Task: estimate the HSE06-D3(BJ) on r2SCAN+rVV10 geometries result for one Br atom on free-standing 1H-MoS₂ monolayer doped with one O on an upper-face S site (where it lands from below).
Answer: magnetic moment from the integrated net spin density 1 Bohr magnetons and theoretical Eg at Γ (81-atom periodic sheet) 1.39 eV

Task: estimate the HSE06 result for Ti on Si's site with added H near the interface of nitrided SiO2 on the polar faces of 4H-SiC (3.1 Å into the 4H-SiC from interface 1, the Si face, (0001), of 4H-SiC against nitrided SiO2) (remark: one site in one model; its depth differs with its charge).
Answer: net spin magnetic moment in charge state 0 1 Bohr magnetons and max. Hirshfeld spin per atom (C, q = 0) 0.61 Bohr magnetons

Q: What does HSE06 give for O vacancy decorated with 2 H atoms near the amorphous Al₂O₃/amorphous SiO₂ interface (2.6 Å into the amorphous Al2O3 from interface 1) (remark: one site in one model; the passivant doesn't stay bonded at the defect)?
A: The net spin magnetic moment in charge state +1 is 1 Bohr magnetons and the max. Hirshfeld spin per atom (Al, q = +1) is 0.51 Bohr magnetons.

Q: What does HSE06 give for a Si dangling bond (backed by two N and one O) with added Cl near the interface of Si2N2O on Si(001) (3.5 Å into the amorphous Si2N2O from interface 1) (remark: one site in one model)?
A: The net spin magnetic moment in charge state 0 is 0.00 Bohr magnetons, the nearest-neighbor distance of the Cl atom, to Si, charge state 0 is 1.964 Å and the IAO-based partial atomic charge on Cl at total charge 0 is -0.23 e.

Q: What does HSE06 give for interstitial O near the interface of SiO₂ on Si₀.₇₅Ge₀.₂₅(001) strained to Si (0.9 Å into the Si0.75Ge0.25 from interface 2, bonded to 2 Si at charge 0) (remark: one site in one model; the defect moves or rebonds away from this site)?
A: The net spin magnetic moment in charge state 0 is 0.00 Bohr magnetons, the nearest-neighbor distance of the O atom, to Si, charge state 0 is 1.624 Å and the IAO-based partial atomic charge on O at total charge 0 is -0.92 e.

Q: What does HSE06 give for C_i near the Al₂O₃/4H-SiC(0001) interface (1.7 Å into the amorphous Al2O3 from interface 2, the C face, (000-1), of 4H-SiC against Al2O3, bonded to 1 Al + 2 O at charge 0, bonded to 2 Al + 1 O at charge -4) (remark: one site in one model)?
A: The net spin magnetic moment in charge state 0 is 0.00 Bohr magnetons, the nearest-neighbor distance of the C atom, to O, charge state 0 is 1.261 Å and the IAO-based partial atomic charge on C at total charge 0 is 0.29 e.

Q: What does HSE06+D3(BJ) give for interstitial hydrogen near the interface between amorphous Al₂O₃ and monolayer WSe₂ (0.4 Å into the monolayer WSe2 from interface 2, bonded to 1 O at charge +1, bonded to 2 Al at charge -1) (remark: one site in one model)?
A: The net spin magnetic moment in charge state 0 is 1 Bohr magnetons, the nearest-neighbor distance of the H atom, to Se, charge state 0 is 1.549 Å, the IAO-based partial atomic charge on H at total charge 0 is -0.01 e and the max. Hirshfeld spin per atom (W, q = 0) is 0.60 Bohr magnetons.

Task: estimate the HSE06 result for an O vacancy with 2 N in place of 2 O beside it near the interface of monoclinic HfO2(001) on amorphous SiO2 (0.7 Å into the monoclinic HfO2 from interface 1) (remark: one site in one model; involves a charge at which two N have bonded as N2 or its anion; the defect moves or rebonds away from this site).
Answer: net spin magnetic moment in charge state +4 0.00 Bohr magnetons

Q: What does HSE06 give for O vacancy decorated with 2 H atoms near the amorphous La₂O₃/amorphous SiO₂ interface (1.6 Å into the amorphous SiO2 from interface 1) (remark: one site in one model; the passivant doesn't stay bonded at the defect; the defect moves or rebonds away from this site; its depth differs with its charge)?
A: The net spin magnetic moment in charge state +4 is 0.00 Bohr magnetons.

Q: What does HSE06 give for Al_Si near the SiO₂/Al₀.₂₅Ga₀.₇₅N heterointerface on the polar faces (5.9 Å into the amorphous SiO2 from interface 1, the metal face, (0001), of Al0.25Ga0.75N against SiO2, at a site bonded to 4 O) (remark: one site in one model)?
A: The net spin magnetic moment in charge state +1 is 0.00 Bohr magnetons, the nearest-neighbor distance of the Al atom, to O, charge state +1 is 1.670 Å and the IAO-based partial atomic charge on Al at total charge +1 is 1.47 e.

Task: estimate the HSE06 result for an O vacancy with added NH near the interface of orthorhombic Hf0.5Zr0.5O2(100) on amorphous Al2O3 (0.0 Å into the amorphous Al2O3 from interface 1) (remark: one site in one model; the passivant doesn't stay bonded at the defect).
Answer: net spin magnetic moment in charge state +3 1 Bohr magnetons and max. Hirshfeld spin per atom (N, q = +3) 0.61 Bohr magnetons

Task: estimate the HSE06 result for F_Te defect in a free-standing GaTe monolayer (remark: such sites, shapes and spins missed their lab check).
Answer: M_tot (spin only, q = -1) 0.0 Bohr magnetons, shortest F–Ga bond length, charge state -1 1.92 Å and Bader charge of the F atom in charge state -1 -0.82 e

Q: What does HSE06+D3(BJ) give for interstitial hydrogen near the interface between amorphous HfO₂ and monolayer WSe₂ (0.4 Å into the monolayer WSe2 from interface 2, bonded to 1 O at charge +1, bonded to 1 Hf at charge -1) (remark: one site in one model)?
A: The net spin magnetic moment in charge state -1 is 0.00 Bohr magnetons, the nearest-neighbor distance of the H atom, to Hf, charge state -1 is 1.859 Å and the IAO-based partial atomic charge on H at total charge -1 is -0.31 e.

Q: What does RPBE-D3(0) on r2SCAN+rVV10 geometries give for one CO molecule on free-standing monolayer 1H-MoS2 with a vacancy of one Mo and all its six S neighbours (in its physisorption well) (remark: the molecule can also react with the sheet)?
A: The magnetic moment from the integrated net spin density is 6 Bohr magnetons.

Task: estimate the r2SCAN+rVV10 result for one F atom on free-standing graphene with a divacancy rebuilt as three pentagons and three heptagons (at the transition state for passing through) (remark: bonds of the sheet break open; the spin state depends on the k-mesh).
Answer: magnetic moment from the integrated net spin density 0.00 Bohr magnetons

Task: estimate the HSE06 result for V_O near the Al₂O₃/In₀.₅Ga₀.₅As(110) interface (4.2 Å into the amorphous Al2O3 from interface 2, the lower (110) face of In0.5Ga0.5As against Al2O3, at a site bonded to 3 Al) (remark: one site in one model).
Answer: net spin magnetic moment in charge state +2 0.00 Bohr magnetons and minimum aluminum–aluminum separation across the vacancy in the +2 charge state 3.01 Å